According to PET-OMat-S (machine-learned potential), CsMg₄P₃ (space group P4/mmm, No. 123) has a K0 of 30 GPa.

At the PET-OMAD-S (machine-learned potential) level, Cu₂GeMgSe₃Te (space group Cm, No. 8) shows a K0 of 58 GPa.

According to PET-MAD-S 1.6+D3(BJ) (machine-learned potential), Cs₂H₆NaSc (space group Fm3̄m, No. 225) has a K0 of 21 GPa.

According to MACE-MPA-0 (machine-learned potential), Al₈Ti₃Y (space group R3m, No. 160) has a K0 of 118 GPa.

At the SevenNet-0 (machine-learned potential) level, Ge₂HfPd (space group P4/mmm, No. 123) shows a K0 of 114 GPa.

At the HSE06 hybrid DFT level, LiAgS (space group F-43m) shows a K0 of 54 GPa.

At the DFT (PBEsol) level, TiMo2 (space group Fd-3m) shows a K0 of 208 GPa.

At the PET-OMat-S (machine-learned potential) level, Br₆Li₂PTl (space group R3̄, No. 148) shows a K0 of 14 GPa.

At the HSEsol+SOC level, NTiZr₃ (space group Pm3̄m, No. 221) shows a K0 of 156 GPa.

At the HSE06 hybrid DFT level, Pt2CuZn (space group Pmmm) shows a K0 of 191 GPa.

According to DFT (PBEsol), Ag₅CaSi (space group P4/mmm, No. 123) has a K0 of 80 GPa.

According to DFT (PBEsol), BaPd₅ (space group P6/mmm, No. 191) has a K0 of 123 GPa.